DFT results

According to r2SCAN+rVV10, CuSe$_{8}$Ti$_{4}$ in P$\bar{3}$m1 has a formation energy from the elements of -1.20 eV per atom.

At the r2SCAN+rVV10 level, KY14Zr7Ni14Si14Cl14 in P-3 shows a formation energy from the elements of -1.42 eV per atom.

At the r2SCAN level, KMgMnAs2 in I-4m2 shows a formation energy from the elements of -0.64 eV per atom.

In experiments on Tl2Te (C2/c), the formation enthalpy is -19.2 kcal/mol, or -0.278 eV/atom (298 K). At the PBEsol level, dithallium telluride in Fm$\bar{3}$m shows a formation energy from the elements of -0.16 eV per atom.

At the r2SCAN+rVV10 level, AsCdPSn in I2$_{1}$2$_{1}$2$_{1}$ shows a formation energy from the elements of -0.17 eV per atom.

At the r2SCAN level, La$_{5}$Sn$_{4}$ in Pnma shows a formation energy from the elements of -0.93 eV per atom.

According to r2SCAN+U, CoO$_{4}$V in I4$_{1}$md has a formation energy from the elements of -1.77 eV per atom.

At the r2SCAN+rVV10 level, Ag2MgSn2Cl8 in Pnn2 shows a formation energy from the elements of -1.23 eV per atom.

According to r2SCAN+rVV10, tritin tetroxide in P4$_{2}$/mbc has a formation energy from the elements of -1.63 eV per atom.

At the r2SCAN level, Ir2Pt2Cu in P-3m1 shows a formation energy from the elements of 0.01 eV per atom.

According to r2SCAN, Co$_{7}$Y$_{2}$ in R$\bar{3}$m has a formation energy from the elements of -0.08 eV per atom.

At the r2SCAN level, Sr11Pb4Ti10O35 in P1 shows a formation energy from the elements of -3.10 eV per atom.

At the r2SCAN level, MgVOsIr in Pmma shows a formation energy from the elements of -0.41 eV per atom.

In experiments on ScB2 (P6/mmm), the formation enthalpy is -307 kJ/mol, or -1.061 eV/atom (AlB2 type, solution calorimetry). According to r2SCAN, AlB2-type scandium diboride in P6/mmm has a formation energy from the elements of -0.90 eV per atom.

According to r2SCAN, Cd$_{2}$OsPd$_{2}$Zr$_{2}$ in I4/mmm has a formation energy from the elements of -0.52 eV per atom.

At the r2SCAN0 level, BiCa$_{23}$KO$_{32}$Zr$_{3}$ in Amm2 shows a formation energy from the elements of -3.14 eV per atom.